Calculated properties

At the hybrid DFT (HSE06) level, a free-standing 2D crystal of MoWS4 shows a theoretical band gap Eg of 2.2 eV.
At the hybrid DFT (HSE06) level, half-Heusler SnPdHf shows a theoretical band gap Eg of 0.6 eV.